[r2SCAN+rVV10] shorted capacitor of polar (Pca21) Hf0.5Zr0.5O2 (001) on Ti-ended TiN(111) and under Au(111), 8 cation planes thick, ordered alloy, rock-salt TiN and fcc Au strained to fit the film, abrupt single-domain model, polarization counted from cubic fluorite (remark: not checked against measurements): lower principal strain of the bottom electrode to fit the film (positive if tensile) = 1.2 %, higher principal strain of the bottom electrode to fit the film (positive if tensile) = 1.4 %, lower principal strain of the top electrode to fit the film (positive if tensile) = 3.9 %, higher principal strain of the top electrode to fit the film (positive if tensile) = 4.1 %